Simulation summary

[PBEsol] RuCo2Ni3Al6 (P2/m): volume = 11.9 Å³/atom
[r2SCAN] Li5PbNb2O8 (P2), middle pair (remark: doubtful: the cell, or its vacuum, may be too small for this result): interaction energy of the pair (negative for attraction) = -0.709 eV